First-principles data

W6PtPd (P4/mmm) by DFT-PBE → mass per unit volume 18.41 g/cc, mean nearest-neighbour (NN) spacing 2.816 Å, lattice parameter a 3.990 Å, c lattice constant 7.960 Å, avg. NN distance at the W site (14 neighbors) 2.985 Å
MgZnO2 (R-3m) by DFT-PBEsol → mass per unit volume 5.303 g/cc, mean nearest-neighbour (NN) spacing 2.111 Å, lattice parameter a 3.006 Å, c lattice constant 14.61 Å, minimum pair distance r_min around Zn sites 2.137 Å
HfSe6SnZr (P3m1, trigonal) by rev-vdW-DF2 → mass per unit volume 6.240 g/cc, mean nearest-neighbour (NN) spacing 2.703 Å, lattice parameter a 3.785 Å, c lattice constant 18.50 Å, avg. NN distance at the Sn site (6 neighbors) 2.723 Å
Al3As3V2 (R32, rhombohedral) by DFT-PBEsol → mass per unit volume 5.528 g/cc, mean nearest-neighbour (NN) spacing 2.543 Å, lattice parameter a 6.843 Å, c lattice constant 9.057 Å, avg. NN distance at the Al site (14 neighbors) 2.893 Å
MoNi2Si4Ti (P2/m, monoclinic) by DFT-PBE → mass per unit volume 5.791 g/cc, mean nearest-neighbour (NN) spacing 2.415 Å, lattice parameter a 4.532 Å, lattice parameter b 3.405 Å, c lattice constant 6.940 Å, interaxial angle β in the conventional cell 90.32 deg
strontium bromide (P42/mnm, tetragonal) by rev-vdW-DF2 → mass per unit volume 3.530 g/cc, mean nearest-neighbour (NN) spacing 3.034 Å, lattice parameter a 7.074 Å, c lattice constant 4.653 Å, avg. NN distance at the Sr site (4 neighbors) 3.040 Å; vs lab value: SrBr2 (P4/n): density 4.22 g/cm³ (288 to 298 K)
cobalt (Fm-3m, cubic), AFM, alternating (111) planes by DFT-r2SCAN → mass per unit volume 8.780 g/cc, mean nearest-neighbour (NN) spacing 2.435 Å; vs lab value: Co (fcc, Fm-3m): density 8.8 g/cm³ (298 K)
Ba3Co4O12Sr (Pm, monoclinic), AFM, alternating (001) planes by DFT-PBEsol → mass per unit volume 6.132 g/cc, mean nearest-neighbour (NN) spacing 2.028 Å
Al5GaP6 (Pmm2, orthorhombic) by DFT-PBEsol → mass per unit volume 2.647 g/cc, mean nearest-neighbour (NN) spacing 2.366 Å, lattice parameter a 3.868 Å, lattice parameter b 11.60 Å, c lattice constant 5.459 Å, avg. NN distance at the P site (4 neighbors) 2.367 Å
HfP (P63/mmc) by DFT-PBE → mass per unit volume 9.428 g/cc, mean nearest-neighbour (NN) spacing 2.646 Å, lattice parameter a 3.644 Å, c lattice constant 6.417 Å, avg. NN distance at the P site (6 neighbors) 2.646 Å; vs lab value: HfP (hexagonal, P63/mmc): density 9.78 g/cm³ (theoretical density)
NbO6Sr2Ti (P4/mmm, tetragonal) by DFT-PBEsol → mass per unit volume 5.502 g/cc, mean nearest-neighbour (NN) spacing 2.124 Å, lattice parameter a 3.963 Å, c lattice constant 7.916 Å, avg. NN distance at the Nb site (6 neighbors) 1.985 Å
BInP2 (P-3m1, trigonal) by DFT-r2SCAN → mass per unit volume 4.514 g/cc, mean nearest-neighbour (NN) spacing 2.363 Å, lattice parameter a 3.173 Å, c lattice constant 15.83 Å, avg. NN distance at the In site (6 neighbors) 3.073 Å
BiCu3S3 (R-3) by DFT-PBEsol → mass per unit volume 6.549 g/cc, mean nearest-neighbour (NN) spacing 2.386 Å, lattice parameter a 6.656 Å, c lattice constant 19.66 Å, avg. NN distance at the Bi site (6 neighbors) 2.831 Å; vs lab value: BiCu3S3 (phase not stated): density 5.9 g/cm³ (synthetic, fused; specific gravity)
elpasolite dipotassium sodium hexafluoroaluminate, +2% isotropic strain within the (110) plane by DFT-PBEsol → mass per unit volume 2.928 g/cc, mean nearest-neighbour (NN) spacing 2.071 Å, shortest K–neighbor distance in the first coordination shell 2.842 Å, longest K bond length in the first coordination shell 2.937 Å, perpendicular strain ε_⊥ along the (110) normal -1.310 %; vs lab value: unstrained K2NaAlF6 (elpasolite, Fm-3m): density 3.002 g/cm³ (calculated from X-ray cell)
Ge3PbSi2 (C2221, orthorhombic) by DFT-PBE → mass per unit volume 5.308 g/cc, mean nearest-neighbour (NN) spacing 2.487 Å, lattice parameter a 5.884 Å, lattice parameter b 17.50 Å, c lattice constant 5.848 Å
LuReNiAl (F-43m), +2.4% biaxial strain in the (001) plane by DFT-PBEsol → mass per unit volume 11.80 g/cc, mean nearest-neighbour (NN) spacing 2.735 Å, shortest Al–neighbor distance in the first coordination shell 2.735 Å, longest Al bond length in the first coordination shell 2.735 Å, perpendicular strain ε_⊥ along the (001) normal -2.748 %